MACE-MPA-0 (machine-learned potential) run on CrNb2Ti in P4/mmm, No. 123, at the lattice parameters of TiV2Cr (remark: without LO-TO splitting) finished: highest-frequency Γ mode without LO–TO splitting = 325 cm^-1